Computed values

According to DFT-r2SCAN, Zn2SnGeAs4 (I-4, No. 82) has a bulk modulus of 66 GPa. According to r²SCAN+U, K3Ba2UO6 (C2/m) has a bulk modulus of 56 GPa.